Calculations on a Cu dopant on a Zn site (CuZn) in ZnO (zinc monoxide) (charge +1, spin 1, about C1 symmetry, nucleus: Zn with 4 O at 1.95 to 2.04 Å, 3.21 Å from the atom with the most spin) with PBEsol on HSE06 geometries (remark: the isotropic part lacks core polarization) yield an isotropic hyperfine coupling constant of ⁶⁷Zn of -2.62 MHz and a b(⁶⁷Zn) (hyperfine convention A∥ = a + 2b) of 0.70 MHz.

With DD-PBE0 on HSE06 geometries, we obtain for a vacancy of Ga in InGaZnO4 in P2/m (Ga and Zn ordered in rows, charge 0, spin 1/2, about C1 symmetry, nucleus: Zn with 5 O at 1.95 to 2.24 Å, 2.94 Å from the atom with the most spin) (remark: the state is in doubt; the isotropic part lacks core polarization) an isotropic hyperfine coupling constant of ⁶⁷Zn of -6.31 MHz and a b(⁶⁷Zn) (hyperfine convention A∥ = a + 2b) of -0.41 MHz.

With HSE, we obtain for substitutional Zn (ZnSi) in Si (elemental silicon) (charge 0, spin 1, about C3v symmetry, nucleus: Zn with 4 Si at 2.34 to 2.45 Å, part of the defect and with the most spin) (remark: the ground state is unsure; sensitive to the k-mesh; the isotropic part lacks core polarization) an isotropic hyperfine coupling constant of ⁶⁷Zn of -19.0 MHz and a b(⁶⁷Zn) (hyperfine convention A∥ = a + 2b) of -5.19 MHz.